DFT results

Cd2HgZnS4 in Cm was studied in DFT-r2SCAN, where its density equals 5.350 g/cm³, its mean distance to the nearest neighbour equals 2.431 Å, its lattice constant a equals 13.34 Å, its lattice constant b equals 8.158 Å, its lattice constant c equals 9.698 Å and its β of the conventional cell equals 133.3 °.

Y5Sn3 in P63/mcm was studied in DFT-r2SCAN, where its density equals 5.807 g/cm³, its mean distance to the nearest neighbour equals 3.113 Å, its lattice constant a equals 8.955 Å, its lattice constant c equals 6.593 Å and its mean distance from the Sn site to its 11 nearest neighbours equals 3.366 Å. When Y5Sn3 (P63/mcm) is measured, a = 8.902, c = 6.536 Å (hexagonal, hP16).

Within DFT-r2SCAN, MgY2Ni4Sn3 in P-4m2 is found to have a density of 6.992 g/cm³, a mean distance to the nearest neighbour of 2.636 Å, a lattice constant a of 4.276 Å, a lattice constant c of 10.30 Å and a mean distance from the Sn site to its first shell of neighbours of 2.514 Å.

Ga2SeS in R3m was studied in r2SCAN+D3(BJ), where its density equals 4.536 g/cm³, its mean distance to the nearest neighbour equals 2.392 Å, its lattice constant a equals 3.667 Å, its lattice constant c equals 23.62 Å and its mean distance from the Ga site to its 4 nearest neighbours equals 2.402 Å.

Ag4BaAs2 in R-3m was studied in DFT-r2SCAN, where its density equals 7.689 g/cm³, its mean distance to the nearest neighbour equals 2.783 Å, its lattice constant a equals 4.610 Å, its lattice constant c equals 25.29 Å and its mean distance from the Ag site to its first shell of neighbours equals 2.880 Å.

Within DFT-PBEsol, Zr2FeIr in P4/mmm is found to have a density of 10.76 g/cm³, a mean distance to the nearest neighbour of 2.784 Å, a lattice constant a of 4.523 Å, a lattice constant c of 3.248 Å and a mean distance from the Zr site to its 8 nearest neighbours of 2.784 Å.

Within DFT-PBEsol, YAu4Ga in Cmmm is found to have a density of 13.73 g/cm³, a mean distance to the nearest neighbour of 2.720 Å, a lattice constant a of 5.589 Å, a lattice constant b of 8.895 Å, a lattice constant c of 4.606 Å and a mean distance from the Au site to its first shell of neighbours of 2.767 Å.

Within DFT-r2SCAN, Ga4As3Sb in P-43m is found to have a density of 5.360 g/cm³, a mean distance to the nearest neighbour of 2.493 Å, a lattice constant a of 5.787 Å and a mean distance from the Sb site to its 4 nearest neighbours of 2.589 Å.

CoRu3Ni3 in Imm2 was studied in DFT-PBEsol, where its density equals 10.86 g/cm³, its mean distance to the nearest neighbour equals 2.476 Å, its lattice constant a equals 2.584 Å, its lattice constant b equals 3.598 Å, its lattice constant c equals 17.70 Å and its mean distance from the Ru site to its first shell of neighbours equals 2.564 Å.

Within r2SCAN+D3(BJ), C16H11IO in P1 is found to have a density of 1.824 g/cm³, a mean distance to the nearest neighbour of 1.181 Å, a lattice constant a of 3.995 Å, a lattice constant b of 6.472 Å, a lattice constant c of 12.66 Å and a mean distance from the I site to its first shell of neighbours of 2.095 Å.

Within DFT-r2SCAN, Tl4CdHgSi2S8 in P-42m is found to have a density of 6.014 g/cm³, a mean distance to the nearest neighbour of 2.476 Å, a lattice constant a of 7.811 Å, a lattice constant c of 6.531 Å and a mean distance from the S site to its 2 nearest neighbours of 2.373 Å.

ZnHg2Te3 in Cmc21 was studied in DFT-r2SCAN, where its density equals 7.122 g/cm³, its mean distance to the nearest neighbour equals 2.712 Å, its lattice constant a equals 13.57 Å, its lattice constant b equals 7.846 Å, its lattice constant c equals 7.441 Å and its mean distance from the Zn site to its 4 nearest neighbours equals 2.652 Å.